HSE06 gives cubic Ag2O [Pn-3m] a computed min. direct gap of 1.14 eV. In the lab, Ag2O (Pn-3m) shows a band gap of 1.2 eV (300 K).
r2SCAN gives LiMgCd$_{2}$ [I4/mmm] a cell volume per atom of 19.6 A^3/atom.
r2SCAN gives K5CdP [P-6m2] a ρ$_{ph}$(300 K) along the most conductive axis of 6.43 μΩ cm, a ratio of the largest to the smallest principal resistivity of 19.32, a phonon contribution to the resistivity at 77 K (Ziman formula, r2SCAN meta-GGA) of 2.07 μΩ cm, a temperature coefficient of the phonon-limited resistivity at 300 K in r2SCAN of 0.34 % per K, an electron transport lifetime τ$_{tr}$ at 300 K (Drude model, r2SCAN) of 53.8 fs and a ħω_p (r²SCAN) of 3.11 eV.
r²SCAN with spin-orbit coupling gives TlPb$_{2}$S$_{2}$F [P3m1] a r²SCAN single-axis weight of the spin polarisation at the bottom of the conduction band of 97 % and a valley splitting energy at the top of the valence band with the r2SCAN meta-GGA of 0.000 meV.
r²SCAN+rVV10 gives KTaSiS$_{5}$ [P1] an ε(0) of 16.8.
r2SCAN predicts that CaPd2Si2 [I4/mmm] has a net magnetic moment μ of 0.00 μB/atom.
r2SCAN predicts that potassium dichloroargentate(I) [P4/mmm] (temperature: 300, carriers: holes, doping: 19) has an ε$_{∞}$ (AMSET input) of 3.3.
PET-MAD, anharmonic (SCPH), on a structure that the potential relaxed and DFT didn't gives CsNaSiF6 [F-43m] (temperature: 300) a lowest static mode wavenumber in the superlattice at 300 K from SCPH using a machine-learned force field of 23 1/cm, a SCPH static frequency of the lowest cell-doubling phonon at 300 K with an MLIP of 29 1/cm, a static SCPH frequency of the lowest zone-center optical mode (when polar) at 300 K using an MLIP of 112 1/cm, a lattice anharmonicity σ from SCPH calculations at 300 K with a machine-learned force field of 0.25, a vibrational free energy at 300 K from SCPH with a machine-learned potential of 17.7 meV atom⁻¹ and a temperature above which the structure is dynamically stable by SCPH with a machine-learning interatomic potential of 0.0 K.
r²SCAN+D4 gives iodine(I) chloride [P6$_{3}$/m] a crystal density of 3.39 g/cm3 and a decomposition energy (negative if stable) of 65 meV atom⁻¹. When ICl (P21/c) is measured, the density is 3.86 g/cm³ (293 K, approximate).
r2SCAN predicts that CuZnSeBr [P3m1] has a formation energy from the elements of -0.58 eV/atom.
r2SCAN gives PtZnSi [P4/nmm] a net magnetic moment μ of 0.00 μB/atom.
r2SCAN gives MgAuIn [P$\bar{6}$2m] a formation energy from the elements of -0.40 eV/atom.
r²SCAN+rVV10 gives ordered Na$_{0.5}$Li$_{0.5}$Cl [R$\bar{3}$m] a crystal density of 2.21 g/cm3, a decomposition energy (negative if stable) of 14 meV atom⁻¹ and a cohesive energy of 3.47 eV/atom.
r²SCAN, of the electrons alone, at long wavelengths predicts that LiBaScF$_{6}$ [F$\bar{4}$3m] has an index of refraction of 1.494 and a linear birefringence of 0.000.
r²SCAN+rVV10 gives MgGaCl$_{3}$ [R3c] a crystal density of 2.86 g/cm3, a decomposition energy (negative if stable) of 106 meV atom⁻¹ and a cohesive energy of 3.37 eV/atom.
r2SCAN predicts that LaZnSn [P-6m2] has a formation energy from the elements of -0.73 eV/atom.
r²SCAN+rVV10 predicts that K$_{2}$Na$_{2}$BaSb$_{2}$ [R3m] has a computed E$_{gap}$ of 1.32 eV.
r2SCAN predicts that NaMgAlF$_{6}$ [R3] has a net magnetic moment μ of 0.00 μB/atom.
PBEsol predicts that LiGe [I4$_{1}$/a] has a net magnetic moment μ of 0.00 μB/atom.
r2SCAN predicts that Ba$_{2}$Pt$_{2}$Si [Immm] has a crystal density of 9.01 g/cm3, a decomposition energy (negative if stable) of 191 meV atom⁻¹, a cohesive energy of 4.83 eV/atom and a total DOS at the Fermi energy of 0.59 per eV per atom.
a learned potential, which relaxed it where DFT didn't predicts that NaBa$_{2}$TcH$_{6}$ [P$\bar{3}$m1] has a volume after relaxation with a machine-learning potential only of 15.30 A^3/atom, an energy of formation from structural optimisation using only a machine-learning force field of -0.389 eV/atom and an energy relative to competing phases after MLIP-only relaxation of 70 meV atom⁻¹.
r2SCAN gives Na$_{3}$TbHg$_{2}$Pb$_{2}$ [Fmmm] a crystal density of 8.37 g/cm3 and a total DOS at the Fermi energy of 0.295 per eV per atom.
PBEsol gives ordered BaMg$_{0.5}$Cd$_{1.5}$ [R$\bar{3}$m] an intrinsic resistivity at 300 K of 86.3 μΩ cm.
DD-r²SCANH with spin-orbit coupling gives rhombohedral lanthanum aluminium oxide [R$\bar{3}$c] an excess of the smallest direct bandgap over the fundamental bandgap at the DD-r2SCANH level of 0.02 eV.